Calculations on the (010) surface of radium sulfide RaS$_{2}$ (C2/c) (9.6 Å film) with GGA-PBEsol yield an IP of 4.31 eV.
With HSE, we obtain for the (110) surface of HfTa5Mo4 (P4/mmm) (4.5 Å film) (remark: doubtful: it includes the strain energy of another functional's geometry) a surface formation energy of 2.69 J/m².
With HSE, we obtain for P on the Se site (site 2 of 3) in Cd$_{6}$S$_{2}$Se$_{3}$Te (Cm) (1 in 9) (remark: doubtful: it includes the strain energy of another functional's geometry) a ΔE$_{sub}$ of 2.56 eV.
With BEEF-vdW, we obtain for a neutral missing Au atom (site 2 of 5) in Au-Cu-In compound Au$_{12}$CuIn$_{3}$ (P4/mmm) (32-atom cell) a density of states within about 0.4 eV of the Fermi energy of 0.331 states/eV per atom.